Computed values

DFT-PBE predicts that monoclinic Be3 O3 Se1 Zn1 [Pm] ([100] axis strained uniaxially by +1.5%) (remark: doubtful) has a hole effective mass (harmonic mean over directions) of 0.422 m₀.